[DFT-PBE] orthorhombic hafnium platinum silicide Hf3Pt3Si2 [Cmcm]: formation enthalpy = -0.97 eV per atom
[DFT-r2SCAN] monoclinic cesium copper oxide Cs2CuO3 [C2/c]: formation enthalpy = -0.87 eV per atom
[DFT-r2SCAN] tetragonal Be1 Ge1 Li2 O4 [I-4]: volume per atom = 9.3 A^3/atom
[DFT-r2SCAN] orthorhombic intermetallic Eu2Pb [Pnma]: magnetic moment per atom = 0.00 μB/atom
[DFT-PBE] monoclinic Cl1 O4 Sb2 Y1 [P2_1/c]: formation enthalpy = -2.01 eV per atom
[DFT-r2SCAN] MnNiIn [P63/mmc]: calculated band gap = 0.00 eV
[r2SCAN+U] monoclinic cesium cobalt fluoride CsCoF6 [C2/m]: magnetic moment per atom = 0.00 μB/atom
[r2SCANh] beta-Li3BN2: calculated band gap = 4.72 eV
[r2SCAN+U] triclinic manganese chromium oxide Mn2CrO6 [P-1]: largest local moment = 2.62 μB, μ_0M = 0.00 T, energy by which FM order is favored over the best competing order = -5 meV per magnetic atom
[r2SCANh] orthorhombic indium aluminum phosphide InAlP2 [Pmc2_1]: magnetic moment per atom = 0.00 μB/atom
[HSEsol] orthorhombic thallium magnesium bromide TlMgBr3 [Pnma]: calculated band gap = 4.00 eV
[r2SCAN+rVV10] TlTaOI4 [C2]: volume per atom = 31.9 A^3/atom